Calculated properties

tetragonal (P42/nmc) Hf0.5Zr0.5O2 co-doped with 3.12 at.% Sr and 6.25 at.% Ta (cation basis) (stress-free, one quasi-random Zr15Hf14Ta2SrO64 cell) was studied in r2SCAN+rVV10 (remark: this method missed its lab check; the tetragonal cell is distorted, and is tetragonal only on average), where its mean static permittivity (at fixed strain) equals 30.9, its lowest principal static permittivity (at fixed strain) equals 23.5, its middle principal static permittivity (at fixed strain) equals 33.5 and its highest principal static permittivity (at fixed strain) equals 35.7.
Within HSE06 on r2SCAN geometries, an In atom (bonded to 6 O at 2.10 to 2.46 Å) in a-InZnO (In:Zn = 1:2) (defect-free, quenched sample 5) (remark: such values missed their lab check, which had only other elements; a learned potential made the glass) is found to have a quadrupole coupling C_Q of ¹¹⁵In of 148 MHz.
An O atom (bonded to 3 In and 1 Zn; 3.09 Å from the defect) at an O vacancy with one H 2.9 Å away (charge -1; as H on metal; the missing O was bonded to 2 In, 1 Ga and 1 Zn; the metals nearest to the vacant site are Ga at 1.4 Å, In at 2.0 Å, In at 2.2 Å, Zn at 2.4 Å and Ga at 3.2 Å) in amorphous InGaZnO_x (In/Ga/Zn molar ratio 3/1/1) was studied in LAK on r2SCAN geometries (remark: such values missed their lab check; a learned potential made the glass; the structure isn't a minimum in HSE06; it may ionize in a larger cell; metals trap two of the electrons, and in HSE06 such forms are almost never as stable as charge +1), where its quadrupole coupling C_Q of ¹⁷O equals -2.28 MHz.
Within r2SCAN+rVV10, cation-deficient rocksalt Zn0.67Mg0.33O with 8.33% Sc and 4.17% compensating vacancies on the cation sublattice (stress-free, one quasi-random Zn26Mg16Sc4O48 cell) is found to have an effective coordination number of Zn of 5.9, a mean bond length of Zn of 2.122 Å, an effective coordination number of Mg of 5.9, a mean bond length of Mg of 2.106 Å, an effective coordination number of Sc of 5.9 and a mean bond length of Sc of 2.105 Å.
Within r²SCAN, Ru substituting for Al at the Σ5 (210)[001] symmetric tilt grain boundary in CsCl-type NiAl (substituting for Al 1.9 Å from the boundary plane, one solute atom per 0.73 nm²) (remark: not checked against measurements) is found to have a segregation energy from a substitutional site in bulk NiAl (negative if bound) of -0.90 eV.
An In atom (neighbours O at 2.06, 2.08, 2.10, 2.19 and 2.20 Å; nearest metal Ga at 3.24 Å; 2.18 Å from the defect) at an O vacancy (charge +2; the missing O was bonded to 4 In; nearest metals In at 2.2 Å, In at 2.4 Å, In at 2.7 Å, In at 2.7 Å and In at 3.3 Å) in a-InGaO (In:Ga = 3:1) was studied in r²SCAN (remark: not checked against measurements; a learned potential made the glass; includes a lasting rearrangement of the glass; without the cell's charged background, about 0.2 eV higher per unit of positive charge; with the core hole its sign may differ), where its initial-state In 1s binding-energy shift (relative to its element's mean in the defect-free film) equals 0.45 eV and its initial-state In 1s binding-energy shift (relative to the same atom without the defect) equals 0.40 eV.
Randomly placed Zr atoms on Si sites in orthorhombic NiSi in #62 (6.2 per 100 lattice sites, or 12% of the Si sites) was studied in GGA-PBEsol (remark: many defects may have changed form on relaxing; a cell changed shape, which a film might not allow), where its density of states at the Fermi level equals 0.34 states/(eV atom).
An In atom (bonded to 5 O; 3.86 Å from the defect) at an O vacancy holding two H (charge 0; as two H on metals; the missing O was bonded to 4 In; nearest metals In at 2.1 Å, In at 2.2 Å, In at 2.5 Å, In at 2.5 Å and Ga at 3.6 Å) in amorphous In-Ga-Zn oxide (In:Ga:Zn = 3:1:2) was studied in LAK on r2SCAN geometries (remark: such values missed their lab check, which had only other elements; a learned potential made the glass), where its quadrupole coupling C_Q of ¹¹⁵In equals -182 MHz.